Computed values

At the r2SCAN with HSE06 band edges level, Sn_Te in alpha-tellurium(IV) oxide (remark: a charge may not be stable; the host's gap may be too narrow) shows a (-1/0) CTL above the VBM of 2.36 eV, a (-1/0) CTL below the CBM of 1.80 eV, a (-2/-1) CTL above the VBM of 2.40 eV and a (-2/-1) CTL below the CBM of 1.76 eV.